At the r²SCAN level, Nb₆PdAu (Cmmm) shows an electrons per atom (filled shells, Nb 4d) of 4.2, a band centre from the Fermi level (filled shells, Nb 4d) of -1.97 eV, an electrons per atom (filled shells, Pd 4d) of 9.1, a band centre from the Fermi level (filled shells, Pd 4d) of -3.92 eV, an electrons per atom (filled shells, Au 5d) of 9.4 and a band centre from the Fermi level (filled shells, Au 5d) of -5.61 eV.
According to r²SCAN+U, CaNi₃CoO₈ (R-3m) has a log moment slope with log volume of 1.24 and a hydrostatic bulk modulus of 93.8 GPa.